## DyCuIn (P$\bar{6}$2m)
phonons alone in r2SCAN, at 300 K results
r2SCAN electron mean free path at room temperature: 8.0 nm

## LiSn$_{2}$As$_{2}$ (R$\bar{3}$m)
phonons alone in r2SCAN, at 300 K results
r2SCAN electron mean free path at room temperature: 3.5 nm

## ScHfN2 (R-3m)
phonons alone in r2SCAN, at 300 K results
r2SCAN electron mean free path at room temperature: 9.7 nm

## PmMg$_{2}$Cu$_{4}$Ge$_{4}$ (I4/mmm)
phonons alone in r2SCAN, at 300 K results
r2SCAN electron mean free path at room temperature: 12.4 nm

## Ni5Cu2Be5Zn2 (P4/mmm)
phonons alone in r2SCAN, at 300 K results
r2SCAN electron mean free path at room temperature: 20.6 nm

## TiMo$_{2}$C$_{2}$ (R$\bar{3}$m)
phonons alone in r2SCAN, at 300 K results
r2SCAN electron mean free path at room temperature: 3.4 nm

## BeNbTe (Cmcm)
phonons alone in r2SCAN, at 300 K results
r2SCAN electron mean free path at room temperature: 3.6 nm

## TiAl$_{7}$ (P4/mmm)
phonons alone in r2SCAN, at 300 K results
r2SCAN electron mean free path at room temperature: 7.0 nm

## KAu$_{2}$ (Fd$\bar{3}$m)
phonons alone in r2SCAN, at 300 K results
r2SCAN electron mean free path at room temperature: 8.0 nm

## K2Ag2Au (Immm)
phonons alone in r2SCAN, at 300 K results
r2SCAN electron mean free path at room temperature: 17.6 nm

## ScZr$_{2}$B$_{4}$C (R$\bar{3}$m)
phonons alone in r2SCAN, at 300 K results
r2SCAN electron mean free path at room temperature: 16.9 nm

## CaBi$_{2}$ (I4$_{1}$/amd)
phonons alone in r2SCAN, at 300 K results
r2SCAN electron mean free path at room temperature: 6.6 nm

## LuHfN$_{2}$ (P4/mmm)
phonons alone in r2SCAN, at 300 K results
r2SCAN electron mean free path at room temperature: 9.0 nm

## Sc3ZnAl7Ge (I4/mmm)
phonons alone in r2SCAN, at 300 K results
r2SCAN electron mean free path at room temperature: 11.1 nm

## Sc3Hf3Os4Ir2 (P-3m1)
phonons alone in r2SCAN, at 300 K results
r2SCAN electron mean free path at room temperature: 87.2 nm

## HfTi3N4 (Pm-3m)
phonons alone in r2SCAN, at 300 K results
r2SCAN electron mean free path at room temperature: 3.1 nm